## interstitial O near the Si(110)/SiO2 interface, 3.2 Å into the amorphous SiO2 from interface 1, bonded to 2 Si at charge 0, bonded to 1 H + 1 Si at charge -2
HISS results
remark: one site in one model; shallow levels aren't counted
Fermi-level-independent charge state within the band gap of Si: 0.00 e

## OH-terminated m-HfO2(-111) (terminal OH: 2.3 nm⁻², bridging OH: 2.3 nm⁻²), Zr atom (in C9H17N2Zr; bonded to 2 N and 5 C, and to 2 O of the surface) of the adsorbed product of the step O-H* + ZrCp(NMe2)3 → O-Zr(C5H5)(NMe2)2* + HNMe2, adsorption density 0.76 nm⁻²
r2SCAN+rVV10 results
remark: the product may have lower forms
vertical distance above the highest heavy atom of the adsorbate-free surface: 1.0 Å

## the reaction Ru(CO)5* → Ru(CO)4* + CO* on Ru(0001) precovered with 10.1 H per nm², 1.59 nm² cell
rev-vdW-DF2 results
remark: this method missed its lab check on clean surfaces' barriers; a ligand is bound by another atom than usual; an adsorbed state may be short-lived; it may split as it lands; the search may have missed a lower arrangement of the layer
Ea from the adsorbed reactant: 0.28 eV

## rearranged hydroxyl-terminated (OH) hexagonal La2O3(0001) slab after HF adsorption at 6.7 molecules nm⁻², removal of one surface atom as LaF3(g), 1.20 nm² supercell
RPBE//r2SCAN+rVV10 results
remark: not checked against measurements; a rebuilt layer, which a real surface needn't reach; an upper bound
lowest removal energy found among the sites, with any ligands supplied by the surface: 2.43 eV

## bare Rh(111), band of the C-C stretch of CH bonded to two C and Rh (mixed with the bend of CH bonded to two C and Rh; skeletal bend at CH bonded to two C and Rh; the 3rd highest in wavenumber of 3 such; one mode per cell) at the reacting site after the step RuCp2 → Ru(C5H5)* + C5H5*, 1.0 nm² cell
PBEsol results
remark: such values missed their lab check in r2SCAN+rVV10; the product may have lower forms
harmonic vibrational frequency: 913 cm^-1

## Si(100)-(2×1):Cl (one Cl per dimer atom) after exchange of 6.8 Cl per nm² for F, one impact of a neutral 25 eV Ar atom, θi = 0°, b = 1.31 Å from Si at −2.5 Å and 0.63 Å from Si at −3.8 Å relative to the top, T_slab = 0 K, depth positive below the host's top atom and negative above
r2SCAN molecular dynamics results
remark: one trajectory, not a mean
potential energy gain after 37.3 fs: 2.11 eV
potential energy gain after 43.5 fs: 4.84 eV
potential energy gain after 54.5 fs: 10.25 eV
potential energy gain after 72.4 fs: 14.12 eV
potential energy gain after 223.1 fs: 16.14 eV
potential energy gain after 373.1 fs: 12.69 eV

## α-quartz SiO2, P–Sn defect pair (P_Si–Sn_Si), lowest-energy configuration for each charge state
HSE06 results
remark: not checked against measurements
relaxation volume for q = +1, EF at the VBM: 0.2 Å^3
defect relaxation volume in charge state +1 at EF = E_CBM: 17.0 Å^3
formation energy shift per percent of tensile biaxial (001) strain, q = +1, at EF = EV: 9 meV/%
dE_f/dε for uniaxial stress ∥ [100] (ε > 0 in tension, q = +1, EF = E_VBM, min. over orientations): -24 meV/%
maximum strain derivative of the defect formation energy over orientations, uniaxial tension along [100], charge state +1, Fermi level at the VBM: 40 meV/%

## amorphous gallium-zinc oxide (1:1 Ga:Zn), Zn atom (bonded to 4 O; 3.74 Å from the defect) at an O vacancy holding one H (charge +1; as H on metal; the missing O was bonded to 2 Ga and 1 Zn; nearest metals Ga at 1.8 Å, Ga at 2.7 Å, Zn at 3.0 Å, Zn at 3.5 Å and Ga at 3.6 Å)
r²SCAN results
remark: not checked against measurements; a learned potential made the glass; without the cell's charged background, about 0.2 eV higher per unit of positive charge; with the core hole its sign may differ
Zn 1s binding energy shift in the initial-state approximation, relative to the Zn mean in the pristine film: 0.46 eV
change in the atom's initial-state Zn 1s binding energy on introducing the defect: 0.25 eV